Compound; Space group; Case; Functional; Density of states within about 0.2 eV of the Fermi level [states/eV per atom]
CePtIn; P-62m, no. 189; (10-10) surface, 6.5 Å film; DFT (PBEsol); 4.093